Q: What does r2SCAN give for HfTiPb2O6 (P4mm, No. 99)?
A: The volume is 13.5 A^3/atom.

Q: What does MACE-MPA-0 (machine-learned potential) give for ZnTeO4 (P2/c, No. 13) (+2.4% biaxial strain in the (010) plane)?
A: The volume is 12.0 A^3/atom.